Simulation summary

According to r2SCAN meta-GGA, a (100)-oriented film of Al2 Ga2 Mn3 (≈8-Å-thick layer with the outermost Al substituted by Tl, indices in the ordered crystal's lattice basis) has a DOS near EF (about ±0.2 eV) of 0.474 states/eV per atom, a spin polarisation in the vicinity of the Fermi level of -28.61 % and a maximum atom-resolved spin moment of 3.821 Bohr magnetons. At the HSE06 hybrid DFT level, a tetragonal Al1 Co2 W1(110) slab (space group No. 123) (slab thickness = 3.8 Å) shows a work function Φ of 4.48 eV.